crystal	space group	system	method	remark	result
(0001) surface of titanium carrying 3.4 F per nm² on the terrace	-	etch step *TiF3 + *F → TiF4(g) (the Ti is an adatom, and takes F from the terrace), A = 1.19 nm² per surface cell	transition-state theory on RPBE//r²SCAN+rVV10	not checked against measurements; a higher saddle may lie on the way; its electronic state is in doubt; r2SCAN+rVV10's magnetism here may be an artefact; the products lie above the transition state	log10 k for crossing the barrier at 25 °C (k in s⁻¹) 5.6; log10 k for crossing the barrier at 250 °C (k in s⁻¹) 8.8; log10 k for crossing the barrier at 600 °C (k in s⁻¹) 10.6
decomposition of adsorbed Al(CH3CH(CH2)CH3)Cl to adsorbed AlCl and CH3CH(CH2)CH3 on the Al/Sc termination of Al3Sc(111)	-	-	rev-vdW-DF2	this method missed its lab check	transition-state energy relative to the adsorbed reactant 1.17 eV
clean Ru(0001)	-	surface Ru atom (bonded to 9 Ru, and to 2 C of the adsorbate; level with the adsorbate-free surface's top heavy atom; one of 2 alike) beside the adsorbed product of the step Ru(EtCp)2 → C14H17Ru* + H* (Ru(EtCp)2 dissociates at a C-H bond of an ethyl's CH3), areal coverage of 0.99 per square nanometer	PBEsol ΔSCF on r²SCAN+rVV10 geometries	its lab check passed, but had no case like this; the product may have lower forms	Fermi-referenced Ru 3d5/2 XPS binding energy calibrated to a single measured peak 279.71 eV; ΔBE(Ru 3d5/2) vs. the substrate peak -0.28 eV
beta-trisilicon tetranitride	P6_3/m	magnesium–titanium defect pair (Mg_Si–Ti_Si), charge -2, C1 symmetry, local vibrational mode: the highest of 4, mostly of atoms other than the defect's Mg	r2SCAN	-	harmonic wavenumber shift Δν for ¹⁵N-for-¹⁴N substitution at one nitrogen atom 1.94 Å from the defect's magnesium -30.4 cm^-1